r2SCAN+rVV10 predicts that Sr3GeSe4 (space group Pmn21) has a formation energy of -1.81 eV/atom.
r2SCAN+U gives cubic K<sub>4</sub>U<sub>3</sub>PuO<sub>12</sub> (space group Im-3m) a formation energy of -3.10 eV/atom.
r2SCAN+rVV10 predicts that monoclinic RbNaZnBr<sub>4</sub> (space group P2<sub>1</sub>/m) has a formation energy of -1.53 eV/atom.
DFT-r2SCAN predicts that tetragonal V<sub>5</sub>TcSi<sub>2</sub> (space group P-4m2) has a formation energy of -0.62 eV/atom.
DFT-r2SCAN predicts that monoclinic La<sub>3</sub>Au<sub>4</sub>Zn<sub>7</sub> (space group C2/m) has a formation energy of -0.58 eV/atom.
r2SCAN+U+rVV10 predicts that monoclinic MnFeBr<sub>6</sub> (space group C2/c) has a formation energy of -0.76 eV/atom.
DFT-r2SCAN predicts that trigonal AgAuF (space group P3m1) has a formation energy of -0.70 eV/atom.
r2SCAN+rVV10 gives orthorhombic Sr<sub>5</sub>In<sub>2</sub>P<sub>6</sub> (space group Pbam) a formation energy of -1.10 eV/atom.
DFT-r2SCAN predicts that tetragonal Y<sub>2</sub>Rh<sub>5</sub>Ga<sub>2</sub>Bi (space group P4/mbm) has a formation energy of -0.79 eV/atom.
DFT-r2SCAN predicts that trigonal Tl<sub>3</sub>Bi(PO<sub>4</sub>)<sub>2</sub> (space group P-3m1) has a formation energy of -1.79 eV/atom.
DFT-r2SCAN predicts that tetragonal ScZr<sub>2</sub>Pd<sub>9</sub> (space group P4/mmm) has a formation energy of -0.87 eV/atom.
DFT-r2SCAN gives orthorhombic Ag<sub>5</sub>Au<sub>12</sub>Al<sub>2</sub> (space group Immm) a formation energy of -0.14 eV/atom.